Calculated properties

Formula, Space group, Theory, Result
La12InGe5, Immm, r²SCAN, E_form -0.65 eV per atom
TlBiC2O6, #15, HSE, calculated VBM–CBM gap 5.06 eV
CoHf6As2, #189, r²SCAN, spectral width of the hyperbolic regime 0.00 eV; ⟨ε_2^inter⟩ (800–2500 nm) 30
AmKSe2, #166, r2SCAN+rVV10, K 3p orbital occupancy per atom 6.0; occupied K 3p band centre relative to E_F -13.83 eV; Am 6d orbital occupancy per atom 1.9; Am 5f orbital occupancy per atom 6.4; occupied Am 5f band centre relative to E_F -0.82 eV; Se 4p orbital occupancy per atom 4.7